Au2PtNi (P2/m, No. 10)
functional: RPA@PBEsol
remark: doubtful: it includes the strain energy of another functional's geometry
mixing enthalpy with respect to R-3m PtAu and R-3m NiAu: -7.947 meV per atom

Zn2NiCo (P4/mmm, No. 123)
functional: PBEsol
K_0: 181 GPa